First-principles data

| crystal | symmetry | method | remark | energy relative to the Cmme structure [meV/atom] |
|---|---|---|---|---|
| WNb | R-3m | WC | doubtful: it includes the strain energy of another functional's geometry | 467.5 |